Calculated properties

Calculations on a (100)-oriented tetragonal PdCs2I6 surface (space group I4/mmm) (8.9 Å film) with PBEsol yield an electron affinity (EA) of 5.05 eV.
With r2SCAN+rVV10, we obtain for an ultrathin sheet of monoclinic MnP2SnS6 (space group C2) (1 layer) (remark: doubtful: it includes the strain energy of another functional's geometry) a heat of formation of -0.52 eV atom⁻¹.
Calculations on a (110)-oriented tetragonal ScYN2 surface (space group P4/mmm) (11.7 Å film) with r2SCAN yield a theoretical minimum direct band gap of 0.383 eV.
With r2SCAN, we obtain for monoclinic Pd3PtSi3Ge (space group Cc) a volume per atom of 15.2 A^3/atom.
With PBEsol, we obtain for orthorhombic AuTe2I (space group Pmma) a D(E) averaged from about 0.4 eV below to about 0.4 eV above EF of 0.202 states/eV per atom.
Calculations on a film, in (10-10) orientation, of aluminum arsenide (AlAs) (about 14 Å thick, with N for the outermost As) with r2SCAN+rVV10 yield an ionization energy of 4.96 eV.
Calculations on hexagonal HfSSe (space group P-6m2) with PBE+D3(BJ) yield a unit-cell parameter a of 3.569 Å and a c-axis length of 12.33 Å.
With PBE, we obtain for rhombohedral nickel monoaluminide (NiAl) (space group R-3m) a theoretical bandgap energy of 0.00 eV. As measured, NiAl (CsCl structure, Pm-3m) has a band gap of 0 eV (metallic, no gap).
Calculations on a neutral O vacancy (site 1 of 2) in SrCaAl2O6 (space group P4/mmm) (30-atom cell) with PBE yield an average outward relaxation of the first-neighbor shell around the defect of 0.133 Å and a maximum host-atom displacement of 0.228 Å.
Calculations on a neutral missing O atom (V_O) (next to 1 Ge and 2 Si) in monoclinic GeSiO4 (space group P2_1/c) (36-atom cell, from the pure elements) with PBE+D3(BJ) (remark: doubtful: it includes the strain energy of another functional's geometry) yield an energy of formation of 5.03 eV.
With PBE0@PBE, we obtain for the (11-20) surface of C3Si (space group R3m) (5.7 Å film) an ionization energy of 5.93 eV.
Calculations on a (10-10)-oriented 2H-silicon carbide surface (5.3 Å film, hydrogen-capped) with r2SCAN yield an electron affinity (EA) of 1.43 eV.
Calculations on cubic Al3ScN4 (space group Pm-3m) with HSE06 yield a theoretical largest energy gap near the Fermi level of 3.465 eV and a theoretical energy separation between the highest filled and lowest empty states of 3.465 eV.
With r2SCAN, we obtain for ZrGeO4 (space group Cmmm) a theoretical bandgap energy of 1.99 eV.
With PBEsol, we obtain for a (110)-oriented zinc blende copper(I) chloride surface (space group F-43m) (5.6 Å film) a specific surface energy of -0.03 J/m^2.
Calculations on a (010)-oriented orthorhombic TaHfSi surface (space group Pnma) (5.4 Å film) with optB88-vdW yield a D(E) averaged from about 0.2 eV below to about 0.2 eV above EF of 0.914 states/eV per atom.
Calculations on a neutral C interstitial (C_i) in rutile-type ruthenium dioxide (24-atom cell) with r2SCAN yield a maximum host-atom displacement of 0.418 Å.
With AM05, we obtain for a neutral missing C atom (V_C) (site 1 of 3) in monoclinic SnSi4C3Ge2 (space group Cm) (30-atom cell, from the pure elements) (remark: doubtful: it includes the strain energy of another functional's geometry) an energy of formation of 1.46 eV.
With HSE06, we obtain for a (110)-oriented rock salt strontium oxide surface (space group Fm-3m) (3.6 Å film) an electron affinity (EA) of 1.23 eV. In experiments on SrO (Fm-3m), the electron affinity is 1 eV.
Calculations on a sheet of Si5GeP6 with HSE06@PBE yield a theoretical bandgap energy of 2.54 eV.
With PBEsol, we obtain for N at the S position (N_S) (site 1 of 3) in monoclinic In4SeS3 (space group Pm) (1 in 12) a unit-cell parameter a of 4.319 Å, a lattice parameter b of 3.940 Å, a c-axis length of 10.79 Å, a mean dopant–neighbour distance over the 3 closest atoms of 2.127 Å and a change in average atomic volume of -3.531 %.
With AM05, we obtain for a neutral missing Li atom (V_Li) in cubic Al2NiLi (space group Fm-3m) (32-atom cell) a D(E) averaged from about 0.4 eV below to about 0.4 eV above EF of 0.276 states/eV per atom.
With PBE, we obtain for a (110)-oriented tetragonal PbNa surface (space group P4/mmm) (9.5 Å film) (remark: doubtful: it includes the strain energy of another functional's geometry) a specific surface energy of 0.27 J/m^2.
Calculations on a neutral missing Ge atom (V_Ge) in rhombohedral GeSi3 (space group R-3) (32-atom cell, Ge-rich) with BLYP (remark: doubtful: it includes the strain energy of another functional's geometry) yield an energy of formation of 1.31 eV.
With r2SCAN, we obtain for a (10-10)-oriented rhombohedral InScF6 surface (space group R-3) (4.9 Å film) (remark: doubtful: the cells may differ in a second way, such as a distortion that only some of them made, so their differences needn't come from the stated change) a theoretical minimum direct band gap of 5.358 eV.
Calculations on a (11-20)-oriented rhombohedral In2AsSb surface (space group R3m) (11.2 Å film) with PBEsol yield an ionization energy of 4.69 eV.
With PBEsol, we obtain for a (010)-oriented orthorhombic InHf surface (space group Pnma) (6.1 Å film) a D(E) averaged from about 0.2 eV below to about 0.2 eV above EF of 1.103 states/eV per atom.
With Tersoff (force field), we obtain for the (10-10) face of gallium nitride (GaN) (13.8 Å film) a specific surface energy of 1.83 J/m^2.
Calculations on the (100) surface of TiSiO4 (space group Cmmm) (9.4 Å film) with PBE yield a mean nearest-neighbor separation of 1.790 Å, a separation of the film's two opposite outermost atomic planes of 8.772 Å and a shortest nearest-neighbor distance of 1.699 Å.
With PBEsol, we obtain for BaSrZnAs2 (space group P3m1) (remark: without LO-TO splitting) a highest phonon wavenumber at q = 0 (without LO–TO splitting) of 193 cm^-1.
Calculations on a (11-20)-oriented rhombohedral YKS2 surface (space group R-3m) (4.1 Å film) with r2SCAN yield an electron affinity (EA) of 2.04 eV.
With vdW-DF, we obtain for Hf at the Sc position (Hf_Sc) (site 1 of 3) in monoclinic AlSc5N6 (space group C2/m) (1 in 15) a theoretical largest energy gap near the Fermi level of 0.210 eV and a theoretical energy separation between the highest filled and lowest empty states of 0.000 eV.